Simulation summary

* single gas-phase pair of neutral Cl and Ge atoms, lowest state identified, spin-unrestricted SCF: scalar-relativistic CCSD(T) (remark: unlike r2SCAN's) number of unpaired electrons (nα − nβ) at r = 0.5 Å 1
* an isolated pair of neutral P and Rb atoms, lowest electronic state found, spin-unrestricted: scalar-relativistic r²SCAN number of unpaired electrons (nα − nβ) at r = 1.1 Å 0.00, number of unpaired electrons (nα − nβ) at r = 1.2 Å 0.00, number of unpaired electrons (nα − nβ) at r = 1.3 Å 0.00, number of unpaired electrons (nα − nβ) at r = 1.4 Å 0.00, number of unpaired electrons (nα − nβ) at r = 1.5 Å 0.00, number of unpaired electrons (nα − nβ) at r = 1.6 Å 0.00